Crystal, Symmetry, Case, Functional, Remark, Energy per atom referenced to the I-42d atomic arrangement [meV per atom]
ZnSnAs2 (zinc tin arsenide), "Pmm2, No. 25", -, DFT (PBEsol), -, 2.025
Al2PSb, "P1, No. 1", -, SevenNet-0 (machine-learned potential), -, 15.47
Mg2STe, "P1, No. 1", -, LAK, doubtful: it includes the strain energy of another functional's geometry, 22.22
Ti2Pd2GaSb, "Pmn2_1, No. 31", -, r2SCAN meta-GGA, -, 4.101
LiAlO2 (lithium aluminate), "I-42d, No. 122", ordered I-4 structure, MACE-MPA-0 (machine-learned potential), -, 0.000
CuAlS2 (copper aluminum disulfide), "P1, No. 1", -, HSE06 hybrid DFT, doubtful: it includes the strain energy of another functional's geometry, 64.00
ZnGeAs2 (zinc germanium arsenide), "Aem2, No. 39", -, DFT (PBEsol), -, 24.59
CuInS2 (copper indium sulfide), "Aem2, No. 39", -, DFT (PBEsol), doubtful: it relaxed to a cell whose proportions differ from the given one's by over 8%, 30.79
In2GeS, "Pmm2, No. 25", -, DFT (PBEsol), -, 24.10
CuAlSe2 (copper aluminum diselenide), "R3m, No. 160", -, PET-OMAD-S (machine-learned potential), -, 75.78
In2SnSe, "Pmn2_1, No. 31", -, r2SCAN meta-GGA, -, 26.91
InGaBi2, "Amm2, No. 38", -, r2SCAN meta-GGA, doubtful: it includes the strain energy of another functional's geometry, 9.018
CdSnP2 (cadmium tin phosphide), "P-4m2, No. 115", -, PBEsol0, doubtful: it includes the strain energy of another functional's geometry, 26.00
CuAlTe2 (copper aluminum ditelluride), "Pmn2_1, No. 31", -, MACE-MPA-0 (machine-learned potential), -, 59.55
GaAlBi2, "Cm, No. 8", -, MACE-MPA-0 (machine-learned potential), -, 0.098
AgAlTe2 (silver aluminum telluride), "Pmn2_1, No. 31", -, HSE06 hybrid DFT, doubtful: it includes the strain energy of another functional's geometry, 85.17
Ga2AsSb, "Aem2, No. 39", -, DFT (PBEsol), -, 2.350
CuGaO2 (copper gallium oxide), "Pm, No. 6", -, r2SCAN meta-GGA, doubtful: it includes the strain energy of another functional's geometry, 92.33
CuAsN2, "P1, No. 1", -, WC, doubtful: it includes the strain energy of another functional's geometry, 145.9
Al2PAs, P1, -, optB86b-vdW, doubtful: it includes the strain energy of another functional's geometry, 2.780
Ga2SiSe, "Pmm2, No. 25", -, r2SCAN-L, -, 13.94
InAlBi2, "Cm, No. 8", -, r2SCAN meta-GGA, doubtful: it includes the strain energy of another functional's geometry, 13.55
AgGaSe2 (silver gallium selenide), "Ama2, No. 40", -, HSE06 hybrid DFT, doubtful: it includes the strain energy of another functional's geometry, 81.44
In2SnS, Pmm2, -, r2SCAN meta-GGA, -, 49.68